First-principles data

With r2SCAN+rVV10, we obtain for monoclinic Ba₆SbTe₂I₃ in C2/m, monoclinic a ħω_p of 3.04 eV, a root-mean-square Fermi velocity of 6.48 ×10⁵ m/s, a product of resistivity and mean free path of 35.3 ×10⁻¹⁶ Ω m², a ħω_p,min of 2.94 eV, a highest plasma frequency ω_p in any direction of 3.10 eV and a ρ × λ (best axis) of 34.4 ×10⁻¹⁶ Ω m².

Calculations on monoclinic PdPtZn in Cm, monoclinic with r2SCAN yield a ħω_p of 5.70 eV, a root-mean-square Fermi velocity of 6.18 ×10⁵ m/s, a product of resistivity and mean free path of 10.1 ×10⁻¹⁶ Ω m², a ħω_p,min of 4.97 eV, a highest plasma frequency ω_p in any direction of 6.41 eV and a ρ × λ (best axis) of 7.76 ×10⁻¹⁶ Ω m².